DFT results

r²SCAN gives VWSi4 (C2/m) a stiffness coefficient c11 of 515 GPa, a stiffness coefficient c12 of 106 GPa, a stiffness coefficient c13 of 64.5 GPa, a stiffness coefficient c22 of 337 GPa, a stiffness coefficient c23 of 157 GPa and a stiffness coefficient c33 of 389 GPa.
r2SCAN+U predicts that Mg14ZnNiO16 (Pmmm, no. 47) has a stiffness coefficient c11 of 312 GPa, a stiffness coefficient c12 of 101 GPa, a stiffness coefficient c13 of 99.3 GPa, a stiffness coefficient c22 of 312 GPa, a stiffness coefficient c23 of 101 GPa and a stiffness coefficient c33 of 311 GPa.
r²SCAN predicts that HfNbO4 (Cmmm, no. 65) has a stiffness coefficient c44 of 78.7 GPa, a stiffness coefficient c55 of 108 GPa and a stiffness coefficient c66 of 38.9 GPa.
r²SCAN gives Sc4HfAl2 (R-3m) a stiffness coefficient c11 of 131 GPa, a stiffness coefficient c12 of 69.8 GPa, a stiffness coefficient c13 of 32.1 GPa, a stiffness coefficient c33 of 122 GPa, a stiffness coefficient c44 of 50.4 GPa and a stiffness coefficient c14 of 18.8 GPa.
r²SCAN gives La3PdZn2 (P4/mmm, no. 123) a stiffness coefficient c11 of 85.1 GPa, a stiffness coefficient c12 of 44.3 GPa, a stiffness coefficient c13 of 43.2 GPa, a stiffness coefficient c33 of 74.5 GPa, a stiffness coefficient c44 of 14.7 GPa and a stiffness coefficient c66 of 30.5 GPa.
r²SCAN gives Sc3Hf2Sb3 (P63/mcm, no. 193) a stiffness coefficient c11 of 169 GPa, a stiffness coefficient c12 of 81.6 GPa, a stiffness coefficient c13 of 39.5 GPa, a stiffness coefficient c33 of 206 GPa and a stiffness coefficient c44 of 44.7 GPa.
r²SCAN gives marcasite-type RuAs2 a stiffness coefficient c11 of 329 GPa, a stiffness coefficient c12 of 101 GPa, a stiffness coefficient c13 of 107 GPa, a stiffness coefficient c22 of 397 GPa, a stiffness coefficient c23 of 41.9 GPa and a stiffness coefficient c33 of 266 GPa.
r²SCAN predicts that ScAl2CON (R-3m, no. 166) has a stiffness coefficient c11 of 394 GPa, a stiffness coefficient c12 of 104 GPa, a stiffness coefficient c13 of 108 GPa, a stiffness coefficient c33 of 309 GPa, a stiffness coefficient c44 of 137 GPa and a stiffness coefficient c14 of -10.5 GPa.